MgZnAl (Amm2) was studied in r2SCAN, for the best-conducting or the mean polarisation, where its energy ħω_pl of the lowest plasma resonance (highest-conductivity or mean polarisation) equals 13.39 eV.
Within r2SCAN, for the best-conducting or the mean polarisation, Pd3Ga2Al3Si (Imm2) is found to have an energy ħω_pl of the lowest plasma resonance (highest-conductivity or mean polarisation) of 17.00 eV.
Within r2SCAN+rVV10, for the best-conducting or the mean polarisation, KIr₂Sb₂ (I4/mmm) is found to have an energy ħω_pl of the lowest plasma resonance (highest-conductivity or mean polarisation) of 0.84 eV.
Pd3Ga5Si (Imm2) was studied in r2SCAN, for the best-conducting or the mean polarisation, where its energy ħω_pl of the lowest plasma resonance (highest-conductivity or mean polarisation) equals 15.12 eV.
BaMgTa2O6 (Fm-3m) was studied in r2SCAN, for the best-conducting or the mean polarisation, where its energy ħω_pl of the lowest plasma resonance (highest-conductivity or mean polarisation) equals 2.49 eV.
LiGaAl (Cmmm) was studied in r2SCAN, for the best-conducting or the mean polarisation, where its energy ħω_pl of the lowest plasma resonance (highest-conductivity or mean polarisation) equals 14.06 eV.
YZnSb (P63/mmc) was studied in r2SCAN, for the best-conducting or the mean polarisation, where its energy ħω_pl of the lowest plasma resonance (highest-conductivity or mean polarisation) equals 14.83 eV.
Within PBEsol, for the best-conducting or the mean polarisation, SrAlSi3 (I4mm) (wavelength: 300, thickness: 10) is found to have an energy ħω_pl of the lowest plasma resonance (highest-conductivity or mean polarisation) of 14.06 eV.
ZrHSe (R3̄m) (wavelength: 1064, thickness: 10) was studied in r2SCAN, for the best-conducting or the mean polarisation (remark: above a zero of ε1 at 0.32 eV that is too damped to count), where its energy ħω_pl of the lowest plasma resonance (highest-conductivity or mean polarisation) equals 18.81 eV.
GaAl2Ge3 (P2/m) was studied in r2SCAN, for the best-conducting or the mean polarisation, where its energy ħω_pl of the lowest plasma resonance (highest-conductivity or mean polarisation) equals 16.51 eV.
Within r2SCAN, for the best-conducting or the mean polarisation, Mg₂ZnIn (Fm3̄m) is found to have an energy ħω_pl of the lowest plasma resonance (highest-conductivity or mean polarisation) of 11.69 eV.
Fe2P-type Pt₂Ge (P6̄2m) was studied in r2SCAN, for the best-conducting or the mean polarisation, where its energy ħω_pl of the lowest plasma resonance (highest-conductivity or mean polarisation) equals 15.52 eV.
Within PBEsol, for the best-conducting or the mean polarisation, Au2Ga2Te (I4/mmm) (wavelength: 633, thickness: 10) is found to have an energy ħω_pl of the lowest plasma resonance (highest-conductivity or mean polarisation) of 14.77 eV.
CdI2-type RhTe₂ was studied in r2SCAN+rVV10, for the best-conducting or the mean polarisation, where its energy ħω_pl of the lowest plasma resonance (highest-conductivity or mean polarisation) equals 19.30 eV.
Within r2SCAN, for the best-conducting or the mean polarisation, YTe₂ (P4/nmm) is found to have an energy ħω_pl of the lowest plasma resonance (highest-conductivity or mean polarisation) of 16.32 eV.
Cs₂Pd₃Bi₃ (P6̄m2) (wavelength: 633, thickness: 10) was studied in r2SCAN+rVV10, for the best-conducting or the mean polarisation, where its energy ħω_pl of the lowest plasma resonance (highest-conductivity or mean polarisation) equals 2.12 eV.
Within PBEsol, for the best-conducting or the mean polarisation, SrTl₄ (I4/m) (wavelength: 800, thickness: 10) is found to have an energy ħω_pl of the lowest plasma resonance (highest-conductivity or mean polarisation) of 9.74 eV.
Within r2SCAN+rVV10, for the best-conducting or the mean polarisation, KPt₂Al₂ (I4/mmm) is found to have an energy ħω_pl of the lowest plasma resonance (highest-conductivity or mean polarisation) of 7.13 eV.
Within r2SCAN+rVV10, for the best-conducting or the mean polarisation, Li₂InSn (P4/mmm) is found to have an energy ħω_pl of the lowest plasma resonance (highest-conductivity or mean polarisation) of 12.24 eV.
YSnTe2Se2 (P4/nmm) was studied in r2SCAN+rVV10, for the best-conducting or the mean polarisation (remark: above a zero of ε1 at 1.68 eV that is too damped to count), where its energy ħω_pl of the lowest plasma resonance (highest-conductivity or mean polarisation) equals 16.83 eV.
Zr₅Al₃ (P6₃/mcm) was studied in r2SCAN, for the best-conducting or the mean polarisation (remark: above a zero of ε1 at 1.13 eV that is too damped to count), where its energy ħω_pl of the lowest plasma resonance (highest-conductivity or mean polarisation) equals 16.28 eV.
Sr₂GaSiC₆ (P6̄m2) (wavelength: 800, thickness: 10) was studied in PBEsol, for the best-conducting or the mean polarisation, where its energy ħω_pl of the lowest plasma resonance (highest-conductivity or mean polarisation) equals 8.00 eV.
CoTeSeCl (C2/m) was studied in r2SCAN+rVV10, for the best-conducting or the mean polarisation, where its energy ħω_pl of the lowest plasma resonance (highest-conductivity or mean polarisation) equals 21.66 eV.
CaAuZnP₂ (P3m1) (wavelength: 633, thickness: 10) was studied in PBEsol, for the best-conducting or the mean polarisation, where its energy ħω_pl of the lowest plasma resonance (highest-conductivity or mean polarisation) equals 15.26 eV.